Simulation summary

ωB97X-D3(BJ) predicts that gaseous VCl3(SH)⁻ (triplet, anion of: trichloro(sulfanyl)vanadium) has a center-to-ligand V-Cl separation of 2.240 Å, a R_V–S of 2.296 Å, a narrowest Cl–V–Cl angle of 110 deg, a largest ∠Cl–V–Cl of 111 deg, a narrowest Cl–V–S angle of 103 deg and a largest ∠Cl–V–S of 111 deg.

ωB97X-D3(BJ) predicts that gaseous VCl3(NCO) (name: trichloro(isocyanato)vanadium) has a center-to-ligand V-Cl separation of 2.127 Å, a R_V–N of 1.813 Å, a narrowest Cl–V–Cl angle of 109 deg, a largest ∠Cl–V–Cl of 110 deg, a narrowest Cl–V–N angle of 107 deg and a largest ∠Cl–V–N of 114 deg.

ωB97X-D3(BJ) gives the exchange reaction VOCl$_3$(g) + Si$_2$H$_6$(g) → VH(O)Cl$_2$(g) + SiH$_3$SiH$_2$Cl(g) a reacting V-Cl bond length in reactant 1 of 2.12 Å, a V–Cl Mayer bond order in the first reactant (reacting bond) of 1.12, a first reactant's Hirshfeld charge on vanadium of 0.45 e, a reacting Si-H bond distance in reactant 2 of 1.49 Å, a BO_Mayer(Si–H) of the reacting bond in reactant 2 of 0.95 and a q$_{Hirshfeld}$(Si) at the reaction site in reactant 2 of 0.2 e.

ωB97X-D3(BJ) predicts that the exit-channel complex of the gas-phase VCl$_4$ + H → VCl$_3$ + HCl abstraction (in the S = 1 spin state) has a V-Cl bond length (bond that breaks during the reaction) of 2.47 Å, a bond order (Mayer) of the V–Cl bond broken on going from reactants to products of 0.43, a d(H–Cl) for the bond formed by the reaction of 1.29 Å and a H-Cl Mayer bond order (bond formed by the reaction) of 0.93.

ωB97X-D3(BJ) gives gaseous VCl3(OEt)⁺ (singlet, cation of: trichloro(ethoxo)vanadium) a center-to-ligand V-Cl separation of 2.069 Å, a R_V–O of 1.622 Å, a Cl–V–Cl valence angle of 110 deg, a narrowest Cl–V–O angle of 108 deg and a largest ∠Cl–V–O of 109 deg.

ωB97X-D3(BJ) predicts that gaseous VCl3I (name: trichloroiodovanadium) has a center-to-ligand V-Cl separation of 2.119 Å, a R_V–I of 2.458 Å, a narrowest Cl–V–Cl angle of 107 deg, a largest ∠Cl–V–Cl of 113 deg, a narrowest Cl–V–I angle of 107 deg and a largest ∠Cl–V–I of 109 deg.

ωB97X-D3(BJ) predicts that the reactant complex of the gas-phase ligand exchange VOCl3 + Al(CH3)3 → VO(CH3)Cl2 + Al(CH3)2Cl (singlet) has a V-Cl bond length (bond that breaks during the reaction) of 2.20 Å, a bond order (Mayer) of the V–Cl bond broken on going from reactants to products of 1.10, an Al-C bond length (bond that breaks during the reaction) of 2.27 Å, a bond order (Mayer) of the Al–C bond broken on going from reactants to products of 0.33, a d(V–C) for the bond formed by the reaction of 2.18 Å and a V-C Mayer bond order (bond formed by the reaction) of 0.88.

ωB97X-D3(BJ) gives the vapor-phase conversion of VCl4 and AlH3 into VHCl3 and AlH2Cl by exchange of ligands a reacting V-Cl bond length in reactant 1 of 2.12 Å, a V–Cl Mayer bond order in the first reactant (reacting bond) of 1.20, a first reactant's Hirshfeld charge on vanadium of 0.34 e, a reacting Al-H bond distance in reactant 2 of 1.59 Å, a BO_Mayer(Al–H) of the reacting bond in reactant 2 of 0.95 and a Hirshfeld atomic charge q(Al) in the second reactant of 0.49 e.

ωB97X-D3(BJ) predicts that the first-order saddle point on the gas-phase ligand-exchange pathway from VOCl$_3$ + Zn(C$_2$H$_5$)$_2$ to VO(C$_2$H$_5$)Cl$_2$ + Zn(C$_2$H$_5$)Cl (singlet pathway) has a bond-breaking V···Cl distance of 2.19 Å, a Mayer bond order of the scissile vanadium–chlorine bond of 1.01, a bond-breaking Zn···C distance of 1.99 Å, a Mayer bond order of the scissile zinc–carbon bond of 0.81, a d(V–C) of the forming bond of 2.90 Å and a MBO(V···C) for the bond being formed of 0.22.